[rev-vdW-DF2//r²SCAN+rVV10] hydroxylated monoclinic HfO2(-111), with 2.3 terminal OH and 2.3 bridging OH per nm², reaction O-H* + O-Zr(OH)3* → (O)2Zr(OH)2* + H2O (condensation; following O-H* + ZrCl4 → O-ZrCl3* + HCl and then O-ZrCl3* + H2O → O-ZrCl2(OH)* + HCl and then O-ZrCl2(OH)* + H2O → O-ZrCl(OH)2* + HCl and then O-ZrCl(OH)2* + H2O → O-Zr(OH)3* + HCl; the grafted Zr is bonded to two O and one OH of the surface), 1.31 nm² cell (remark: not checked against measurements): reaction barrier = 0.86 eV, reverse barrier from the adsorbed products = 0.08 eV, max(Ej − Ei) over all states i and later states j of the reaction path, including the desorbed state = 1.93 eV
[RPBE//r²SCAN+rVV10] β-Si3N4(0001) with 6.0 NH2 and 6.0 NH per nm², reaction N-H* + N-InMe2* → (N)2InMe* + CH4 (later ligand exchange; following N-H* + InMe3 → N-InMe2* + CH4; the grafted In is bonded to one N and two NH2 of the surface), 1.50 nm² cell (remark: r2SCAN+rVV10 missed its lab check on barriers): energy barrier = 1.23 eV, reverse barrier from the adsorbed products = 2.07 eV
[HSE06-D3(BJ)//r²SCAN+rVV10 with a ωB97M-V cluster correction] (101)-oriented alpha-cristobalite SiO₂ with a silanol number of 4.9 OH/nm2 (all single silanols), reaction Al-O-H* + Zr(NMe2)4 → Al-O-Zr(NMe2)3* + HNMe2 (next cycle's ligand exchange; following O-H* + AlMe3 → O-AlMe2* + CH4 and then O-AlMe2* + H2O → O-AlMe(OH)* + CH4 and then O-AlMe(OH)* + H2O → O-Al(OH)2* + CH4; the grafted Al is bonded to one O and one OH of the surface), cell area 1.63 nm² (remark: r2SCAN+rVV10 missed its lab check on barriers; a lower path may exist; other bonds change too; the starting surface has a lower form): activation energy from the adsorbed state = 0.65 eV, barrier height measured from the separated reactants = -1.73 eV, reverse barrier from the adsorbed products = 1.39 eV, overall barrier Eb (biggest climb from any state to a downstream state, up to and including desorption) = 1.86 eV
[RPBE//r²SCAN+rVV10] InN(0001):H, reaction GeH4(g) + H* → GeH3* + H2(g) (exchange with a surface group; the molecule's H atom bonds to the surface group's H atom, and the rest of the molecule stays on the surface) at a surface In atom, three-quarters of the surface atoms H-terminated, A = 1.30 nm² per cell (remark: not checked against measurements): activation energy from the adsorbed state = 0.90 eV, ETS − E(separated reactants) = 0.85 eV, reverse barrier from the adsorbed products = 0.99 eV
[RPBE//r²SCAN+rVV10] bare β-Mo2N(001), etch step CF4(g) → CF3 (on 3 Mo) + F (on 1 Mo) (CF4 breaking its C-F bond), 1.44 nm² cell (remark: not checked against measurements; its electronic state is in doubt; r2SCAN+rVV10's magnetism here may be an artefact; the surface is metastable, as it has a lower form): activation energy from the adsorbed state = 0.95 eV, ETS − E_separated reactants = 1.21 eV, reverse activation barrier, Ea,rev = 2.66 eV, overall activation energy, taken as the largest climb from any state to a later one = 1.21 eV
[HSE06-D3(BJ)//r²SCAN+rVV10 with a ωB97M-V cluster correction] (111) surface of germanium with every outermost atom terminated by a single hydrogen atom, etch step (*Ge)SiH2(OH) → *GeH + SiH(OH)(g) (SiH(OH) leaving), cell area 1.25 nm² (remark: r2SCAN+rVV10 missed its lab check on barriers; the products lie above the transition state; the saddle covers only part of the step): activation barrier = 2.20 eV, max(E_later − E_earlier) over all pairs of states on the reaction pathway, desorption included = 2.32 eV
[HSE06-D3(BJ)//r²SCAN+rVV10 with a ωB97M-V cluster correction] Si₀.₅Ge₀.₅(100)-(2×1):H (one H per dimer atom), etch step (*Ge)2(*SiH)Ge• + CH3F(g) → (*Ge)2(*SiH)GeF + CH3(g) (the dangling bond taking F from CH3F), cell area 1.22 nm² (remark: r2SCAN+rVV10 missed its lab check on barriers; one random arrangement of the alloy; semilocal DFT tends to lower or remove radicals' barriers): activation energy from the adsorbed state = 1.43 eV, energy of the transition state with respect to the infinitely separated reactants = 1.22 eV, reverse barrier from the adsorbed products = 1.29 eV, max(E_later − E_earlier) over all pairs of states on the reaction pathway, desorption included = 1.43 eV
[RPBE//r²SCAN+rVV10] α-AlF₃(011̄2), 5c site, ligand transfer F* + Zn(CH3)2 → CH3* + ZnF(CH3), which hands CH3 to a top Al atom (originally bonded to 5 F), 1.92 nm² supercell (remark: r2SCAN+rVV10 missed its lab check on barriers; no saddle was found): activation energy from the adsorbed state = 1.82 eV
[r²SCAN+rVV10] clean GaP(001)-(2×4), heterodimer-terminated, reaction Si2H6(g) → SiH3* + SiH3* (dissociative adsorption; SiH3 goes to the Ga atom and SiH3 to the P atom) at the two atoms of one dimer (bare Ga and bare P), cell area 2.36 nm² (remark: this method missed its lab check on barriers; the path's product lies well above the lowest): activation energy from the adsorbed state = 1.00 eV, barrier height measured from the separated reactants = 0.57 eV, activation energy of the backward reaction = 0.52 eV, effective barrier (largest climb from any state to a later one along the reaction path) = 1.00 eV
[rev-vdW-DF2//r²SCAN+rVV10] InF3(01-12), ligand transfer F* + Ga(CH3)3 → CH3* + GaF(CH3)2, which hands CH3 to a top In atom (originally bonded to 6 F), 1.17 nm² cell (remark: r2SCAN+rVV10 missed its lab check on barriers; a higher saddle may lie on the way; a ligand has nearly transferred in the adsorbed state; the barrier may be largely the molecule's release from another site; the saddle may be that of another motion): activation energy from the adsorbed state = 0.64 eV
[PBE0-D3(BJ) on r²SCAN+rVV10 geometries] amorphous GeS2, reaction Ge-S + NH3 → Ge-NH2 + H-S of one molecule with one Ge-S bond, at one 2.22 Å bond picked as typical, with the attacked Ge bonded to 4 S, and the leaving S to 2 Ge at an angle of 100° to the bond (remark: barely checked against measurements; a learned potential made the glass; other bonds change too; probably about 0.2 eV too low, to judge by coupled cluster on molecules; the highest of 2 saddles; includes the molecule's move from another atom, where it may react more easily): ETS − E(lowest state of the molecule beside the bond) = 1.23 eV
[rev-vdW-DF2//r²SCAN+rVV10] La₂O₃ (0001) (hexagonal, hydroxylated, 10.0 OH/nm²), reaction O-H* + AlMe3 → O-AlMe2* + CH4 (first ligand exchange), 1.20 nm² supercell (remark: r2SCAN+rVV10 missed its lab check on barriers): activation energy from the adsorbed state = 0.72 eV, ETS − E(separated reactants) = -1.30 eV
[RPBE//r²SCAN+rVV10] bare ZnS(110) (zinc-blende phase), etch step SF6(g) → F and SF5, at the surface (SF6 breaking its S-F bond), 1.22 nm² supercell (remark: not checked against measurements; a lower path may exist; no saddle was found; other bonds change too): activation energy from the adsorbed state = 1.21 eV, overall activation energy, taken as the largest climb from any state to a later one = 1.43 eV
[HSE06-D3(BJ)//r²SCAN+rVV10] otherwise uncovered (110) surface of GaAs, reaction SH* → S* + H* (decomposition of an adsorbed fragment; the group's H moves to a surface As atom that is bonded to its site) at two bonded surface atoms (Ga-SH and As-H), 1.35 nm² supercell (remark: r2SCAN+rVV10 missed its lab check on barriers): reaction barrier = 2.01 eV, barrier for the reverse reaction = 0.71 eV
[ωB97M-V//r²SCAN+rVV10] (100) facet of LiF, ligand transfer F* + SnCl2 → Cl* + SnFCl, which hands Cl to a top Li atom (originally bonded to 5 F), 1.18 nm² supercell (remark: r2SCAN+rVV10 missed its lab check on barriers; no saddle was found; the product has a lower form): activation energy from the adsorbed state = 3.15 eV
[RPBE//r²SCAN+rVV10] otherwise clean AlSb(110), reaction H2(g) + Cl* → H* + HCl(g) (exchange with a surface group; the molecule's H atom bonds to the surface group's Cl atom, and the rest of the molecule stays on the surface) at a surface Al atom, a neighbouring Sb bears H, 1.61 nm² cell (remark: not checked against measurements): forward barrier from the beginning of the reaction path = 1.64 eV, ETS − E(separated reactants) = 1.67 eV, max(Ej − Ei) over all states i and later states j of the reaction path, including the desorbed state = 1.67 eV
[r²SCAN+rVV10] a-In₂O₃, reaction In-O + NH3 → In-NH2 + H-O of one molecule with one In-O bond, for one 2.24 Å bond chosen as representative, with 6 O around the In under attack and 4 In around the leaving O, at 99°, 100° and 103° to the bond (remark: barely checked against measurements; a learned potential made the glass; other bonds change too; probably about 0.2 eV too low, to judge by coupled cluster on molecules; the search is unsure in glasses with a metal; includes the molecule's move from another atom, where it may react more easily; the attacked bond doesn't fully break): ETS − E(lowest state of the molecule beside the bond) = 0.92 eV
[r²SCAN+rVV10] bare anatase TiO₂(101), reaction N2H4 → NHNH2* + H* (dissociative adsorption), cell area 1.16 nm² (remark: this method missed its lab check on barriers; a higher saddle may lie on the way): activation energy from the adsorbed state = 1.11 eV, barrier height measured from the separated reactants = -0.36 eV, activation energy of the backward reaction = 0.20 eV
[r²SCAN+rVV10] β-ZrF4(-111), ligand transfer F* + SiCl2(CH3)2 → Cl* + SiFCl(CH3)2, which hands Cl to a top Zr atom (originally bonded to 6 F), 1.80 nm² cell (remark: this method missed its lab check on barriers; the barrier may be largely the molecule's release from another site): activation energy from the adsorbed state = 1.01 eV, ETS − E_separated reactants = 0.31 eV, reverse barrier from the adsorbed products = 1.04 eV, largest cumulative energy rise from any state to a later one on the reaction and desorption pathway = 1.01 eV
[HSE06-D3(BJ)//r²SCAN+rVV10] diamond(110) with H covering the rest of the surface, reaction BH2* → BH* + H* (decomposition of an adsorbed fragment; the group's H moves to a surface C atom that is bonded to its site) at two bonded surface atoms (C-BH2 and bare C), cell area 1.07 nm² (remark: r2SCAN+rVV10 missed its lab check on barriers; other bonds change too; the surface rearranged as it relaxed): energy barrier = 1.20 eV, activation energy of the backward reaction = 1.05 eV
[HSE06-D3(BJ)//r²SCAN+rVV10] surface-fluorinated monoclinic ZrO₂(1̄11) (F coverage: 18.0 atoms/nm²), ligand transfer F* + SOCl2 → Cl* + SOFCl, which hands Cl to a top Zr atom (originally bonded to 5 F and 3 O), 1.33 nm² supercell (remark: r2SCAN+rVV10 missed its lab check on barriers; a lower path may exist; the barrier may be largely the molecule's release from another site; the products lie above the transition state; the saddle covers only part of the step; the saddle may be that of another motion; the starting site has a lower form; the surface is metastable, as it has a lower form): activation energy from the adsorbed state = 0.93 eV, ETS − E_separated reactants = 0.05 eV
[ωB97M-V//r²SCAN+rVV10] (110) facet of ZnF₂, ligand transfer F* + SOCl2 → Cl* + SOFCl, which hands Cl to a top Zn atom (originally bonded to 5 F), 1.65 nm² supercell (remark: r2SCAN+rVV10 missed its lab check on barriers; a lower path may exist): activation energy from the adsorbed state = 0.84 eV, ETS − E_separated reactants = -0.13 eV, reverse barrier from the adsorbed products = 0.37 eV
[HSE06-D3(BJ)//r²SCAN+rVV10] adsorbate-free InP(110), reaction NH3(g) → NH2* + H* (dissociative adsorption; NH2 goes to the In atom and H to the P atom) at two bonded surface atoms (bare In and bare P), cell area 1.47 nm² (remark: r2SCAN+rVV10 missed its lab check on barriers): activation energy from the adsorbed state = 2.16 eV, barrier height measured from the separated reactants = 0.89 eV, activation energy of the backward reaction = 0.19 eV
[HSE06-D3(BJ)//r²SCAN+rVV10] a-InGaZnO₄ with 6.9 OH/nm², reaction O-Hf(NEtMe)3* + H2O → O-Hf(NEtMe)2(OH)* + HNEtMe (co-reactant's ligand exchange; following O-H* + Hf(NEtMe)4 → O-Hf(NEtMe)3* + HNEtMe; the grafted Hf is bonded to two O of the surface), 1.16 nm² supercell (remark: r2SCAN+rVV10 missed its lab check on barriers; one patch of a glass that a learned potential made; the reference surface relaxed to a lower form): activation energy from the adsorbed state = 0.60 eV, ETS − E(separated reactants) = -0.30 eV, reverse barrier from the adsorbed products = 0.87 eV, max(Ej − Ei) over all states i and later states j of the reaction path, including the desorbed state = 0.92 eV